Relaxed structures from a DFT study of these cases:
- methoxo(methyl)bis(methylcyclopentadienyl)hafnium adsorbed on amorphous Si2N2O with 1.7 NH2, 3.4 OH and 3.4 NH per nm²
- the reaction O-H* + Hf(MeCp)2Me(OMe) → O-Hf(MeCp)2Me* + MeOH (Hf(MeCp)2Me(OMe) = methoxo(methyl)bis(methylcyclopentadienyl)hafnium) on amorphous Si2N2O with 1.7 NH2, 3.4 OH and 3.4 NH per nm²
- the reaction O-H* + Hf(MeCp)2Me(OMe) → O-Hf(MeCp)2(OMe)* + CH4 (Hf(MeCp)2Me(OMe) = methoxo(methyl)bis(methylcyclopentadienyl)hafnium) on amorphous Si2N2O with 1.7 NH2, 3.4 OH and 3.4 NH per nm²
- the reaction N-H* + Hf(MeCp)2Me(OMe) → N-Hf(MeCp)2Me* + MeOH (Hf(MeCp)2Me(OMe) = methoxo(methyl)bis(methylcyclopentadienyl)hafnium) on amorphous Si2N2O with 1.7 NH2, 3.4 OH and 3.4 NH per nm²

They can include metastable forms and reference structures, such as a clean host or a free molecule. Learned potentials proposed many of the starting structures, and made any amorphous part.

A slab (C13H40HfN38O18Si35), relaxed in r2SCAN+rVV10 with the first 43 atoms held:
145
Lattice="10.922 0 0 0.0679 10.7905 0 0 0 35" pbc="T T F"
H 0.708 9.594 6
H 10.115 7.177 6.79
N 0.896 10.101 6.853
H 7.608 5.787 6.981
H 4.85 7.588 7.139
H 3.106 3.447 7.18
H 0.412 4.178 7.15
H 6.426 8.573 7.28
H 3.903 5.499 7.486
H 7.761 3.693 7.649
O 9.733 1.228 7.785
H 4.053 0.94 7.923
N 7.094 8.241 7.956
Si 10.594 10.637 7.956
N 2.712 3.195 8.079
Si 4.576 6.609 8.206
Si 7.427 6.565 8.23
Si 10.137 7.73 8.165
N 9.49 9.339 8.226
N 7.232 0.273 8.261
Si 1.631 9.395 8.302
H 3.095 9.39 8.338
N 7.762 3.068 8.436
Si 1.142 3.917 8.402
H 6.286 0.528 8.525
Si 8.35 1.5 8.583
N 0.922 7.84 8.628
Si 3.59 1.934 8.909
Si 7.85 9.495 8.861
N 6.018 6.035 9.082
N 8.939 6.819 9.06
N 0.775 10.541 9.269
N 3.588 7.161 9.469
O 0.424 2.97 9.571
N 1.164 5.246 9.554
Si 1.85 6.815 9.665
O 4.874 2.335 9.835
O 2.588 1.441 10.069
Si 8.107 3.356 10.133
N 8.503 1.684 10.304
N 9.365 4.446 10.44
Si 9.002 6.091 10.548
Si 0.161 4.258 10.594
Si 1.45 0.445 10.61
N 7.651 9.66 10.621
Si 6.161 5.468 10.726
N 6.692 3.833 10.95
Si 3.836 7.186 11.186
Si 7.769 0.54 11.263
Si 5.573 2.573 11.283
O 10.331 6.613 11.297
N 2.103 7.263 11.346
O 2.437 10.04 11.278
N 7.522 6.308 11.384
O 4.8 5.904 11.496
N 0.409 1.037 11.887
N 6.286 1.134 11.989
O 4.407 8.381 12.132
Si 1.796 8.782 12.071
N 0.124 9.109 12.1
O 4.584 3.415 12.234
N 0.396 4.023 12.327
Si 7.953 9.212 12.342
Si 10.408 7.639 12.565
N 8.791 10.73 12.55
Si 10.456 10.616 12.706
Si 0.816 2.418 12.855
Si 7.977 6.399 13.031
N 8.807 7.902 12.988
N 2.453 2.244 13.224
Si 5.961 0.216 13.49
Si 3.644 3.422 13.515
N 6.655 9.355 13.473
Si 3.999 8.999 13.641
Si 10.727 5.076 13.715
N 0.355 6.743 13.712
N 2.322 8.682 13.712
N 4.344 10.702 13.705
N 8.962 5.149 13.776
O 3.11 4.854 14.03
Si 3.275 1.155 14.301
O 0.026 2.148 14.287
N 6.82 6.422 14.268
O 10.7 10.489 14.341
O 6.582 1.078 14.748
Si 6.431 8.08 14.723
N 4.339 2.483 14.779
Si 1.382 7.681 14.772
Si 7.702 5.072 15.016
N 4.765 8.243 14.956
O 6.802 3.72 15.103
Si 0.419 0.866 15.231
N 0.575 4.587 15.17
N 2.1 0.631 15.39
Si 2.227 5.022 15.427
H 4.219 7.511 15.408
Si 5.901 2.386 15.481
H 0.337 3.675 15.528
H 10.813 9.122 15.526
N 2.355 6.679 15.775
O 0.52 8.488 15.9
H 2.378 10.677 16.043
O 7.315 8.384 16.069
H 3.368 3.376 16.225
H 7.809 7.606 16.376
H 7.933 10.728 16.493
O 2.835 4.096 16.615
N 8.328 5.473 16.558
H 9.334 5.562 16.635
O 10.87 0.951 16.756
H 2.221 6.915 16.752
H 9.945 0.839 17.025
H 8.385 2.525 17.113
H 4.118 10.328 17.064
N 5.662 2.175 17.15
H 4.706 2.464 17.353
H 7.941 5.024 17.376
C 8.121 0.328 17.467
C 8.378 1.694 17.803
H 2.574 1.746 17.868
C 4.359 10.347 18.116
H 5.917 8.777 18.194
H 8.167 9.302 18.741
C 5.334 9.521 18.716
C 8.307 10.368 18.659
Hf 6.216 1.03 18.792
C 2.658 1.423 18.906
C 3.755 0.426 19.098
H 1.69 0.983 19.163
C 8.649 1.781 19.184
H 8.767 3.907 19.45
H 2.8 2.306 19.531
C 8.522 0.47 19.714
C 9.12 2.988 19.919
H 10.213 3.017 19.92
H 6.525 3.561 20.038
C 5.406 9.87 20.088
C 4.414 0.122 20.317
C 5.976 2.659 20.327
H 4.923 2.946 20.423
H 8.652 0.205 20.754
H 6.065 9.432 20.823
H 8.78 2.99 20.955
H 4.238 0.618 21.26
H 6.317 2.381 21.33

A slab (C13H40HfN38O18Si35), relaxed in r2SCAN+rVV10 with the first 43 atoms held:
145
Lattice="10.922 0 0 0.0679 10.7905 0 0 0 35" pbc="T T F"
H 0.708 9.594 6
H 10.115 7.177 6.79
N 0.896 10.101 6.853
H 7.608 5.787 6.981
H 4.85 7.588 7.139
H 3.106 3.447 7.18
H 0.412 4.178 7.15
H 6.426 8.573 7.28
H 3.903 5.499 7.486
H 7.761 3.693 7.649
O 9.733 1.228 7.785
H 4.053 0.94 7.923
N 7.094 8.241 7.956
Si 10.594 10.637 7.956
N 2.712 3.195 8.079
Si 4.576 6.609 8.206
Si 7.427 6.565 8.23
Si 10.137 7.73 8.165
N 9.49 9.339 8.226
N 7.232 0.273 8.261
Si 1.631 9.395 8.302
H 3.095 9.39 8.338
N 7.762 3.068 8.436
Si 1.142 3.917 8.402
H 6.286 0.528 8.525
Si 8.35 1.5 8.583
N 0.922 7.84 8.628
Si 3.59 1.934 8.909
Si 7.85 9.495 8.861
N 6.018 6.035 9.082
N 8.939 6.819 9.06
N 0.775 10.541 9.269
N 3.588 7.161 9.469
O 0.424 2.97 9.571
N 1.164 5.246 9.554
Si 1.85 6.815 9.665
O 4.874 2.335 9.835
O 2.588 1.441 10.069
Si 8.107 3.356 10.133
N 8.503 1.684 10.304
N 9.365 4.446 10.44
Si 9.002 6.091 10.548
Si 0.161 4.258 10.594
Si 1.459 0.439 10.608
N 7.651 9.647 10.609
Si 6.161 5.462 10.727
N 6.686 3.826 10.952
Si 7.761 0.529 11.243
Si 3.832 7.17 11.187
Si 5.57 2.56 11.293
O 10.334 6.609 11.294
N 2.101 7.254 11.348
O 2.449 10.03 11.266
N 7.522 6.306 11.385
O 4.79 5.879 11.493
N 0.439 1.04 11.894
N 6.26 1.091 11.942
O 4.394 8.363 12.141
Si 1.803 8.78 12.066
N 0.132 9.11 12.086
O 4.632 3.349 12.342
N 0.424 4.025 12.324
Si 7.954 9.207 12.324
N 8.792 10.726 12.524
Si 10.418 7.641 12.556
Si 10.456 10.618 12.683
Si 0.847 2.424 12.864
Si 7.994 6.408 13.028
N 8.819 7.909 12.979
N 2.466 2.244 13.327
Si 5.931 0.185 13.442
N 6.634 9.331 13.428
Si 3.702 3.372 13.638
Si 10.745 5.075 13.715
N 0.36 6.745 13.709
N 2.313 8.679 13.715
Si 3.989 8.98 13.651
N 4.316 10.687 13.736
N 8.982 5.156 13.766
O 3.201 4.823 14.139
O 10.915 2.165 14.261
N 6.84 6.432 14.264
O 10.677 10.488 14.319
Si 3.248 1.12 14.399
O 6.603 1.046 14.651
Si 6.439 8.083 14.706
Si 1.369 7.687 14.774
N 4.348 2.409 14.937
O 6.752 3.724 14.903
Si 7.694 5.044 14.973
N 4.77 8.226 14.957
Si 0.331 0.889 15.213
N 0.607 4.581 15.167
N 2.007 0.607 15.448
Si 6.003 2.351 15.436
H 4.238 7.482 15.404
H 0.353 3.674 15.528
Si 2.244 5.029 15.477
H 10.764 9.106 15.468
N 2.338 6.699 15.789
O 0.486 8.511 15.882
O 7.324 8.445 16.036
H 2.275 10.639 16.09
H 7.837 7.697 16.371
H 3.492 3.534 16.477
N 8.28 5.326 16.549
O 10.474 1.136 16.61
O 2.803 4.168 16.739
H 9.278 5.424 16.677
H 2.203 6.94 16.765
H 4.457 10.096 16.982
N 6.29 2.207 17.102
H 8.308 0.016 17.168
H 7.276 2.466 17.198
H 3.26 1.754 17.326
H 7.838 4.896 17.348
H 10.715 0.644 17.398
C 4.218 10.585 17.92
C 3.59 1.089 18.104
C 8.135 0.078 18.231
H 7.06 9.017 18.601
H 9.054 2.029 18.812
Hf 5.974 1.159 18.878
C 7.48 9.93 18.991
C 8.506 1.14 19.095
C 4.445 10.042 19.205
H 2.799 3.377 19.418
H 4.867 9.073 19.416
C 3.474 1.348 19.486
H 5.16 3.685 19.769
C 2.796 2.526 20.098
H 6.889 3.541 20.068
C 3.997 0.216 20.164
C 5.933 3.011 20.151
H 1.752 2.278 20.313
C 7.411 10.409 20.328
C 8.038 0.847 20.403
H 3.266 2.825 21.035
H 4.062 0.106 21.238
H 5.742 2.867 21.22
H 6.93 9.913 21.159
H 8.454 2.678 21.447
C 8.335 1.614 21.646
H 9.267 1.253 22.091
H 7.547 1.495 22.389
